optB86b-vdW run on Ti2In5, (100)-cut slab, ≈10 Å thick, In → Cd substitution at the outermost In sites (remark: doubtful) finished: mean density of states in a window of roughly ±0.2 eV centred on EF = 0.981 states/eV per atom
PBEsol run on L10 FeNi in P4/mmm, (110) surface, 8.7 Å film finished: mean density of states in a window of roughly ±0.2 eV centred on EF = 0.876 states/eV per atom, spin polarization near the Fermi level = -58.09 %, largest atomic spin magnetic moment = 2.906 Bohr magnetons